Computed values

1. amorphous InGaZnO4 (cooled at 3 K/ps), O atom (of those within 4 Å) whose 1s level changes most at an O vacancy holding one H (charge +1): LAK on r2SCAN geometries (remark: such values missed their lab check; a learned potential made the glass; some sites include a lasting rearrangement of the glass) mean abs(C_Q) of ¹⁷O over 3 sites coordinated by 1 In, 1 Ga and 1 Zn 3.83 MHz